1. amorphous InGaZnO4, Zn atom (bonded to 4 O; 2.58 Å from the defect) at interstitial H (charge -1; as H on metal; nearest metals Zn at 1.6 Å, In at 1.9 Å, Zn at 2.6 Å, Ga at 3.0 Å and In at 3.3 Å): LAK on r2SCAN geometries (remark: such values missed their lab check; a learned potential made the glass; usually not the lowest form at this charge) C_Q(⁶⁷Zn) 43.7 MHz